Calculations on one impact of a neutral 50 eV Ar atom on clean Si(100) (p(2×2), buckled dimers) (incident at 55° from the normal, on a line that passes 0.80 Å from Si at the top and 1.31 Å from Si 1.4 Å below the top, slab at 0 K) with RPBE on r2SCAN geometries (remark: not checked against measurements; one trajectory, not a mean) yield a reaction energy for initial slab + free projectile → relaxed slab + outgoing species at rest of 5.13 eV.